DFT results

trigonal MoAs2Te2 (space group P3m1) by r2SCAN+D4 -> volumetric mass density 6.38 g/cm3, energy relative to competing phases 6 meV per atom
rhombohedral Tl3Cd4 (space group R-3m) by DFT-r2SCAN -> total magnetic moment per atom 0.00 Bohr magnetons per atom
rhombohedral MoMg3O6 (space group R3), gap: HSE06, wavelength: 589, thickness: 500 by r2SCAN with independent particles and HSE06's gap, where absorption reaches 1 per μm (remark: by direct transitions alone, 0.17 eV above the indirect gap) -> optical absorption edge taken at α = 1 μm⁻¹ 3.90 eV
PbLu2O2 (space group I4/mmm) by r2SCAN+rVV10 -> width of the transparency window above the lowest plasmon 0.34 eV, photon-energy span of the hyperbolic band 2.08 eV, C* value in CIELAB colour space 51, L* 78, a* 6, b* 51
monoclinic NbTiYO6 (space group P21/c) by DFT-HSE06 -> theoretical energy gap 4.43 eV
trigonal WAs2Te2 (space group P3m1) by DFT-HSE06 -> theoretical energy gap 1.09 eV
rhombohedral GaYCCl2 (space group R3m) by rev-vdW-DF2 -> heat of formation -1.06 eV per atom
cubic PbRhNaH6 (space group F-43m) by DFT-r2SCAN -> optical dielectric constant calculated with r2SCAN 5.46
orthorhombic Na2TeO4 (sodium tellurate) (space group Pbam) by PBEsol, of the electrons alone, at long wavelengths -> n 1.816, refractive index anisotropy (Δn) 0.295
orthorhombic cesium dihydrogen arsenate by r2SCAN+rVV10 -> heat of formation -1.51 eV per atom
Li2Mg2In (space group R-3m) by DFT-r2SCAN -> total magnetic moment per atom 0.00 Bohr magnetons per atom
orthorhombic TaLiCs2S4 (space group Fddd) by DFT-r2SCAN -> volumetric mass density 3.66 g/cm3, energy relative to competing phases -20 meV per atom, cohesive energy 4.35 eV per atom